{"compound": "SrMg2Pb2", "space_group": "No. 139", "method": "HISS", "remark": "doubtful", "D(E) averaged from about 0.2 eV below to about 0.2 eV above E_F [states/eV per atom]": 0.372}